Crystal & Case & Theory & Remark & Result \\
\hline
amorphous Si3N4 with 4.3 NH2 and 4.3 NH per nm² & reaction N-H* + Hf(NO3)4 → N-Hf(NO3)3* + HNO3 at a full inhibitor layer of acetic acid (bound by AcOH + NH2* → C2H3O2* + NH3; 4.3 per nm²), less one molecule per cell,, 1.16 nm² cell & r²SCAN+rVV10 & one patch of a glass that a learned potential made; the slab has a lower form & Bader charge of the reacting N atom at the transition state -2.12 e; Bader charge of the reacting H atom at the transition state 0.58 e; Bader charge of the reacting Hf atom at the transition state 2.71 e; Bader charge of the reacting O atom at the transition state -0.66 e \\
Ruddlesden-Popper Sr3Ti2O7 with 1 Ba for Sr in 2 formula units & stress-free, space group Cmmm, the ideal Ruddlesden-Popper cell's axes a ≤ b, single domain at 0 K and fixed strain & LDA & the same calculation in r2SCAN+rVV10 missed its lab check & lowest principal static permittivity 27.4; middle principal static permittivity 131; highest principal static permittivity 135 \\
C9H7NO(aq) ⇌ H⁺(aq) + C9H6NO⁻(aq) & ligand, in any protonation state: 8-hydroxyquinolinate & DLPNO-CCSD(T)/CBS//B3LYP-D4 plus ωB97M-V/SMD solvation with no outer waters and a literature proton hydration energy & the same calculation in ωB97M-V/SMD missed its lab check; the method's mean absolute error on like measurements is 3.2 log units & pKa at 25 °C 16.3 \\
Ti-site Cu in amorphous Ti47N33O20 & unweighted average over sites & RPBE on r²SCAN geometries & not checked against measurements; a learned potential made the glass; only 1 site gave a value; sites were chosen for an easy hop of the host's atom & barrier to hop into a neighbouring Ti vacancy 0.48 eV; activation energy of the vacancy hop relative to Ti's own (barrier difference less binding) -0.38 eV \\